Simulation summary

With r²SCAN+rVV10, we obtain for Rb9Mn2Sb2Cl7 (I4/mmm) a largest atom-resolved magnetic moment of 4.26 μB, a magnetization of 0.00 T and a magnetic energy difference ΔE = E_other − EFM (lowest-energy other order) of -275 meV per magnetic atom.
Calculations on MnRuF5 (C2/c) with DFT (r2SCAN) yield a largest atom-resolved magnetic moment of 4.11 μB, a magnetization of 0.00 T and a magnetic energy difference ΔE = E_other − EFM (lowest-energy other order) of -11 meV per magnetic atom.
With r²SCAN+rVV10, we obtain for ZrWI7 (Cm) a largest atom-resolved magnetic moment of 1.60 μB, a magnetization of 0.00 T and a magnetic energy difference ΔE = E_other − EFM (lowest-energy other order) of -71 meV per magnetic atom.
Calculations on LiFeF4 (Cmc21) with r²SCAN+U yield a largest atom-resolved magnetic moment of 3.91 μB, a magnetization of 0.00 T and a magnetic energy difference ΔE = E_other − EFM (lowest-energy other order) of -55.1 meV per magnetic atom.